Computed values

At the DFT (LDA) level, tetragonal Ti₅Sb₃ (I4/mcm) (remark: doubtful: it includes the strain energy of another functional's geometry) shows an enthalpy of formation of -0.49 eV/atom.
At the MACE-MPA-0 (machine-learned potential) level, rhombohedral Al₃Sc₅N₈ (R3̄m) shows an enthalpy of formation of -1.64 eV/atom.